rev-vdW-DF2 predicts that the elementary step CH2CH(CH2)NH2* + * → CH2CH(CH2)NH* + H* on NiAl(100) with Al termination (remark: not checked against measurements) has a surface reaction energy ΔE, each adsorbate in its own cell of -0.87 eV.